## Pb₃ZnNb₂O₉ (PZN) in #8, (131̄) surface
DFT-r2SCAN results
surface energy γ: 0.96 J/m^2

## AgF₆U in #132
DFT-HSE06 results
theoretical minimum direct energy gap: 3.78 eV

## ZnIn2Te4 in I-4
r²SCAN+rVV10 results
bulk modulus K: 32 GPa

## Al₂Cu₂S₃Te in #5
DFT-r2SCAN results
ΔEf: -0.79 eV per atom

## Mn₂Ni₄Zr₃(11̄0) surface in #2
DFT-r2SCAN results
surface energy γ: 2.04 J/m^2

## HfO₂₄Sn₁₁ in #47
DFT-r2SCAN results
bulk modulus K: 209 GPa

## MgO (magnesium monoxide) in #221
a fit to the RPA's screening (on r²SCAN's bands) results
inverse screening length: 1.46 Å⁻¹

## Y6MgFe2 in Immm
DFT-r2SCAN results
lowest formation energy of an AB + BA antisite defect pair: 0.68 eV

## Gd₂NiP₂(101̄4) surface in #194
RPBE results
remark: on (10−14), next to Gd and P
activation barrier Ea for N₂(ads) dissociation calculated with the RPBE functional: 2.14 eV
Ea(N₂(g) dissociative adsorption, RPBE): 1.50 eV
transition-state energy ETS for dissociative adsorption of N₂ with the RPBE functional: 1.496 eV

## BaCdSe2 in Pnma
DFT-HSE06 results
theoretical minimum direct energy gap: 2.07 eV
theoretical band gap in the presence of spin-orbit coupling: 2.05 eV

## zincblende zinc polonide
r²SCAN+rVV10 results
surface energy of the most stable (001) termination: 0.435 J/m^2

## 8-MnP4 in C2/c, (001) surface, no spin
DFT-r2SCAN results
surface energy γ: 1.00 J/m^2

## Al₃CoZr₂ in #166
DFT-r2SCAN results
shear modulus of elasticity: 96 GPa
E: 229 GPa

## Ga₃InO₆ in #8
DFT-r2SCAN results
bulk modulus K: 164 GPa

## N₆Zr₅ in #12, interstitial Ni atom
DFT-r2SCAN results
remark: with the framework broken
binding energy of a single interstitial Ni atom: -0.39 eV

## Cu₁₀Sn₃ in #176
r²SCAN+rVV10 results
Wulff shape elongation: 1.03
flatness of the crystal's equilibrium form: 1
dominant facet family's share of the equilibrium crystal shape (ECS) area: 34 %
mean surface energy of the equilibrium morphology: 1.37 J/m^2
E_form (5 nm NP): 0.158 eV per atom
Wulff shape sphericity Ψ: 0.96

## AlN₈Ti₇ in #225, neutral N monovacancy, nitrogen-rich environment
DFT-r2SCAN results
formation energy: 2.98 eV

## orthorhombic dicalcium germanide
r²SCAN+rVV10 results
crystallographic density Dx: 3.08 g/cm3
energy relative to competing phases: -75 meV atom⁻¹
crystal binding energy relative to isolated atoms: 3.56 eV per atom

## MgN₃Zr₂ in #62
DFT-r2SCAN results
mean atomic volume: 11.6 Å³ per atom

## Ag₂In₂MgS₅ in #20
DFT-r2SCAN results
electronic contribution to the dielectric constant from r2SCAN: 5.77

## Ba₆Ni₅O₁₅ in #155
DFT-r2SCAN results
shear modulus of elasticity: 51 GPa
E: 132 GPa

## ZnSe₂ (zinc diselenide) in #113
an optimally tuned hybrid with spin-orbit coupling results
theoretical bandgap: 2.54 eV

## PbTi2O6 in Pbcn
DFT-r2SCAN results
EST(h⁺): 0.35 eV
self-trapped hole level depth: 1.21 eV
O-site self-trapped hole (STH) level above the valence band edge: 1.21 eV

## SeZr₃(211) surface in #86
DFT-r2SCAN results
electron work function: 3.59 eV

## AlGaO₄Zn in #63
DFT-r2SCAN results
bulk modulus K: 193 GPa

## Cu₃La₄Pd(001) surface in #6
DFT (LDA) results
surface energy γ: 1.12 J/m^2

## BeHf₆N₄(130) surface in #63
the study of adsorption in HSE06 (starting from r²SCAN's structures) results
HSE06 ΔE_ads(O): -3.134 eV

## AlN₂Sc in #26
DFT-r2SCAN results
electronic contribution to the dielectric constant from r2SCAN: 5.37

## Cu2Al2TeSe3 in C2
r²SCAN+rVV10 results
ΔEf: -0.64 eV per atom

## Fe₈Ga₇MnO₄₈Te₈ in #5
DFT-HSE06 results
max. atomic moment: 4.13 μ_B
Js: 0.09 T
energy of the lowest non-ferromagnetic order relative to the ferromagnetic state: -28 meV per magnetic atom

## CdGe₂I₆ in #162
G0W0 with spin-orbit coupling results
theoretical bandgap: 2.87 eV

## Ba7SrTi8O24 in I4mm
DFT-HSE06 results
magnetic moment per atom: 0.00 μB per atom